Simulation summary

Task: estimate the r2SCAN + transition-state theory result for O-site vacancy in amorphous quaternary In–Ga–Zn–O, In:Ga:Zn = 4:2:3 (average over sites) (remark: a learned potential made the glass; not checked against measurements).
Answer: log10 of the lowest-barrier hop's rate per second (charge +2, the vacancy moves, at 100 °C) 5.3, log10 of the lowest-barrier hop's rate per second (charge +2, the vacancy moves, at 250 °C) 7.5 and log10 of the lowest-barrier hop's rate per second (charge +2, the vacancy moves, at 400 °C) 8.8

Q: What does HSE06 (relaxed in HSE06) + transition-state theory with r2SCAN prefactors give for an O vacancy filled by one H in amorphous In-Ga-Zn oxide, In:Ga:Zn atomic ratio 4:1:1 (average over sites) (remark: a learned potential made the glass; not checked against measurements; in r2SCAN it would probably ionise first at some sites)?
A: The log10 of the lowest-barrier hop's rate per second (charge +1, from H on metal to a hydroxyl, at 100 °C) is -2.1, the log10 of the lowest-barrier hop's rate per second (charge +1, from H on metal to a hydroxyl, at 250 °C) is 2.2 and the log10 of the lowest-barrier hop's rate per second (charge +1, from H on metal to a hydroxyl, at 400 °C) is 4.7.